[PBEsol] LiMg2Ir3Ni3Ga3 in Imm2: longitudinal speed of sound in a polycrystal = 4.859 km/s, transverse speed of sound in a polycrystal = 2.465 km/s, elastic Debye temperature = 351.0 K
[PBEsol] NbWAl in Imma: longitudinal speed of sound in a polycrystal = 5.573 km/s, transverse speed of sound in a polycrystal = 2.919 km/s, elastic Debye temperature = 383.5 K
[BEEF-vdW] CsKPt3Se4 in Fmm2: longitudinal speed of sound in a polycrystal = 1.930 km/s, transverse speed of sound in a polycrystal = 0.982 km/s, elastic Debye temperature = 105.3 K
[PBEsol] WNb2C3 in Amm2: longitudinal speed of sound in a polycrystal = 7.227 km/s, transverse speed of sound in a polycrystal = 3.945 km/s, elastic Debye temperature = 589.5 K
[optPBE-vdW] ScPt2Ni in P4/mmm: longitudinal speed of sound in a polycrystal = 4.614 km/s, transverse speed of sound in a polycrystal = 2.474 km/s, elastic Debye temperature = 331.7 K
[PBEsol] Ba2SrCa in Cmmm: longitudinal speed of sound in a polycrystal = 2.533 km/s, transverse speed of sound in a polycrystal = 1.483 km/s, elastic Debye temperature = 131.7 K
[PBEsol] GePbSi3C4Sn in P1: longitudinal speed of sound in a polycrystal = 6.672 km/s, transverse speed of sound in a polycrystal = 4.003 km/s, elastic Debye temperature = 541.3 K
[SevenNet-l3i5 (machine-learned potential)] K6OTe2 in Fm-3m: longitudinal speed of sound in a polycrystal = 2.981 km/s, transverse speed of sound in a polycrystal = 1.696 km/s, elastic Debye temperature = 172.8 K
[MACE-MPA-0 (machine-learned potential)] CoInSb in F-43m: longitudinal speed of sound in a polycrystal = 3.906 km/s, transverse speed of sound in a polycrystal = 2.149 km/s, elastic Debye temperature = 263.0 K
[PBEsol] La2Rh2Sb in Immm: longitudinal speed of sound in a polycrystal = 3.927 km/s, transverse speed of sound in a polycrystal = 1.697 km/s, elastic Debye temperature = 202.2 K
[MACE-MPA-0 (machine-learned potential)] ZrV4W in F-43m: longitudinal speed of sound in a polycrystal = 5.631 km/s, transverse speed of sound in a polycrystal = 2.648 km/s, elastic Debye temperature = 357.5 K
[HISS] Al2Si2S5O in Cm: longitudinal speed of sound in a polycrystal = 7.732 km/s, transverse speed of sound in a polycrystal = 4.487 km/s, elastic Debye temperature = 573.3 K
[PET-OMAD-S (machine-learned potential)] MgCu4In in F-43m: longitudinal speed of sound in a polycrystal = 4.566 km/s, transverse speed of sound in a polycrystal = 2.386 km/s, elastic Debye temperature = 329.4 K
[PBEsol] LaPdGa2Si in Imm2: longitudinal speed of sound in a polycrystal = 4.783 km/s, transverse speed of sound in a polycrystal = 2.540 km/s, elastic Debye temperature = 319.7 K
[PBEsol] Co3Ag2Ni in C2/m: longitudinal speed of sound in a polycrystal = 5.198 km/s, transverse speed of sound in a polycrystal = 2.632 km/s, elastic Debye temperature = 377.6 K
[PBEsol] TlCdInI3Br3 in P1: longitudinal speed of sound in a polycrystal = 2.134 km/s, transverse speed of sound in a polycrystal = 1.043 km/s, elastic Debye temperature = 105.0 K
[PBEsol] Cu4AlGaS6 in Cm: longitudinal speed of sound in a polycrystal = 5.558 km/s, transverse speed of sound in a polycrystal = 2.667 km/s, elastic Debye temperature = 342.1 K
[r²SCAN] ZrTi2Ag3Zn3In3 in Cmm2: longitudinal speed of sound in a polycrystal = 4.374 km/s, transverse speed of sound in a polycrystal = 2.248 km/s, elastic Debye temperature = 286.9 K
[PET-OMat-S (machine-learned potential)] CaMgAgY in F-43m: longitudinal speed of sound in a polycrystal = 3.905 km/s, transverse speed of sound in a polycrystal = 2.083 km/s, elastic Debye temperature = 232.7 K
[PBEsol] MgHg3Te4 in P-43m: longitudinal speed of sound in a polycrystal = 2.884 km/s, transverse speed of sound in a polycrystal = 1.370 km/s, elastic Debye temperature = 141.2 K
[PET-OMAD-S (machine-learned potential)] VCoGe in F-43m: longitudinal speed of sound in a polycrystal = 6.199 km/s, transverse speed of sound in a polycrystal = 3.335 km/s, elastic Debye temperature = 465.9 K
[PBEsol] Y2Cu3Al in Cm: longitudinal speed of sound in a polycrystal = 4.561 km/s, transverse speed of sound in a polycrystal = 2.134 km/s, elastic Debye temperature = 273.3 K
[PBEsol] Li4Mg2Cd2BiSb3 in Fmm2: longitudinal speed of sound in a polycrystal = 3.801 km/s, transverse speed of sound in a polycrystal = 2.207 km/s, elastic Debye temperature = 251.0 K
[PBEsol] Be3HgS4 in P-43m: longitudinal speed of sound in a polycrystal = 5.607 km/s, transverse speed of sound in a polycrystal = 3.003 km/s, elastic Debye temperature = 390.7 K
[PBEsol] SrCaPb2TeSe2S in Pm: longitudinal speed of sound in a polycrystal = 3.687 km/s, transverse speed of sound in a polycrystal = 2.080 km/s, elastic Debye temperature = 224.8 K
[PBEsol] Ba4O3 in P-43m: longitudinal speed of sound in a polycrystal = 3.234 km/s, transverse speed of sound in a polycrystal = 1.464 km/s, elastic Debye temperature = 157.1 K
[PBEsol] Sr2Al4Te5Se3 in P1: longitudinal speed of sound in a polycrystal = 3.341 km/s, transverse speed of sound in a polycrystal = 1.918 km/s, elastic Debye temperature = 204.7 K
[SevenNet-0 (machine-learned potential)] ZrRu3B in Pm-3m: longitudinal speed of sound in a polycrystal = 5.971 km/s, transverse speed of sound in a polycrystal = 2.820 km/s, elastic Debye temperature = 390.6 K
[PBEsol] ZrTa2Ru6In3 in Cmmm: longitudinal speed of sound in a polycrystal = 5.411 km/s, transverse speed of sound in a polycrystal = 2.939 km/s, elastic Debye temperature = 387.2 K
[PET-OMat-S (machine-learned potential)] Zr3P4 in I-43d: longitudinal speed of sound in a polycrystal = 6.147 km/s, transverse speed of sound in a polycrystal = 3.209 km/s, elastic Debye temperature = 411.5 K
[PBEsol] InGa3SbAs3 in Pm: longitudinal speed of sound in a polycrystal = 4.364 km/s, transverse speed of sound in a polycrystal = 2.462 km/s, elastic Debye temperature = 277.3 K
[HSE06] Nb2VIr in Ama2: longitudinal speed of sound in a polycrystal = 6.070 km/s, transverse speed of sound in a polycrystal = 3.333 km/s, elastic Debye temperature = 441.5 K